r2SCAN run on PtCaSbO6 in P-31c (remark: may be too low, without LO-TO splitting) finished: maximum phonon wavenumber = 670 cm-1